a-HfO2 with a surface OH coverage of 6.7 per nm², full inhibitor layer of diethyl sulfide (bound by Et2S → Et2S*), 1.19 nm² periodic slab, molecular surface concentration 2.5 nm⁻²; r²SCAN+rVV10 (remark: one patch of a glass that a learned potential made; this layer may not form); diameter of the widest opening once the most weakly held molecule is removed 5.6 Å; fraction of the surface covered by the molecules' van der Waals spheres 0.76; diameter of the widest opening 3.6 Å; mean height of the molecules' top atoms above the surface 3.2 Å